{"compound": "Bi2 Br1 O4 Tm1", "space_group": "P4/mmm, #123", "method": "HSE", "remark": "4f levels left out", "theoretical E_g^dir [eV]": 2.86, "theoretical E_g (with SOC) [eV]": 2.18, "theoretical spin-orbit-corrected direct band-gap energy [eV]": 2.69}
{"compound": "BiAuCl6", "space_group": "P-1", "method": "r²SCAN+rVV10", "theoretical E_g^dir [eV]": 1.90, "theoretical E_g (with SOC) [eV]": 1.83}
{"compound": "Al2 S1 Se3 Zn1", "space_group": "P1, #1", "method": "HSE", "theoretical E_g^dir [eV]": 3.47, "theoretical E_g (with SOC) [eV]": 3.40}
{"compound": "N7 Sc1 Si4 Sr1", "space_group": "P63mc, #186", "method": "HSE", "theoretical E_g^dir [eV]": 4.47, "theoretical E_g (with SOC) [eV]": 4.34}
{"compound": "Cs1 F8 H2 Ru1", "space_group": "C2/m, #12", "method": "HSE", "theoretical E_g^dir [eV]": 3.77}
{"compound": "lithium nitride hydride (Li4NH)", "space_group": "I41/a, #88", "method": "HSE", "theoretical E_g^dir [eV]": 3.41, "theoretical E_g (with SOC) [eV]": 3.01}
{"compound": "Ac2 K1 Nb1 O6", "space_group": "C2/m, #12", "method": "HSE", "theoretical E_g^dir [eV]": 5.18, "theoretical E_g (with SOC) [eV]": 5.14, "theoretical spin-orbit-corrected direct band-gap energy [eV]": 5.14}
{"compound": "Ca3SbAs", "space_group": "Pmmn", "method": "HSE", "theoretical E_g^dir [eV]": 1.24, "theoretical E_g (with SOC) [eV]": 1.19, "theoretical spin-orbit-corrected direct band-gap energy [eV]": 1.19}
{"compound": "barium titanium oxide (BaTiO3)", "space_group": "C2/c, #15", "method": "HSE", "theoretical E_g^dir [eV]": 5.81, "theoretical E_g (with SOC) [eV]": 5.81, "experiment": "BaTiO3 (P4mm): band gap = 3.2 eV (undoped); BaTiO3 (tetragonal, P4mm): smallest direct gap = 3.13 eV (single crystal, 298 K, from k^2 extrapolation, optical absorption edge)"}
{"compound": "K1 Li1 Se3 Th1", "space_group": "Cmcm, #63", "method": "HSE", "theoretical E_g^dir [eV]": 3.16, "theoretical E_g (with SOC) [eV]": 3.02, "theoretical spin-orbit-corrected direct band-gap energy [eV]": 3.15}
{"compound": "Br1 In2 Li1 S3", "space_group": "R-3m, #166", "method": "HSE", "theoretical E_g^dir [eV]": 2.72, "theoretical E_g (with SOC) [eV]": 2.72}
{"compound": "CdCN3H6I3", "space_group": "Cc, #9", "method": "HSE", "theoretical E_g^dir [eV]": 3.81, "theoretical E_g (with SOC) [eV]": 3.53, "theoretical spin-orbit-corrected direct band-gap energy [eV]": 3.53}
{"compound": "distrontium germanide (Sr2Ge)", "space_group": "Fm-3m, #225", "method": "r²SCAN", "theoretical E_g^dir [eV]": 0.56}
{"compound": "Cs1 Na1 O3 Sn1", "space_group": "Cmcm, #63", "method": "HSE", "theoretical E_g^dir [eV]": 3.54, "theoretical E_g (with SOC) [eV]": 3.48, "theoretical spin-orbit-corrected direct band-gap energy [eV]": 3.48}
{"compound": "C11H9BrO4", "space_group": "P21, #4", "method": "r²SCAN+rVV10", "theoretical E_g^dir [eV]": 2.24}
{"compound": "Rb2TiSb2Se6", "space_group": "C2/m", "method": "HSE", "theoretical E_g^dir [eV]": 1.07, "theoretical E_g (with SOC) [eV]": 1.00, "theoretical spin-orbit-corrected direct band-gap energy [eV]": 1.04}
{"compound": "Pb2HfTiO6", "space_group": "I4mm", "method": "r²SCAN", "theoretical E_g^dir [eV]": 3.09, "theoretical E_g (with SOC) [eV]": 2.57}
{"compound": "Gd5YN6", "space_group": "C2/m", "method": "HSE", "theoretical E_g^dir [eV]": 0.62}
{"compound": "Cs2ClF", "space_group": "R-3m", "method": "HSE", "theoretical E_g^dir [eV]": 6.47, "theoretical E_g (with SOC) [eV]": 6.42}
{"compound": "SrCa2Fe6As6", "space_group": "C2/m", "method": "HSE", "theoretical E_g^dir [eV]": 0.37}
{"compound": "PaUO4", "space_group": "P4/mmm", "method": "HSE", "theoretical E_g^dir [eV]": 0.39}
{"compound": "BaB2S4", "space_group": "Cccm", "method": "HSE", "theoretical E_g^dir [eV]": 3.52, "theoretical E_g (with SOC) [eV]": 3.31}
{"compound": "Cr1 Ga1 O6 Ti1", "space_group": "P42nm, #102", "method": "HSE", "theoretical E_g^dir [eV]": 1.17}
{"compound": "Cl6 Cu1 Pt1 Tl1", "space_group": "P312, #149", "method": "HSE", "theoretical E_g^dir [eV]": 1.08, "theoretical E_g (with SOC) [eV]": 1.08, "theoretical spin-orbit-corrected direct band-gap energy [eV]": 1.10}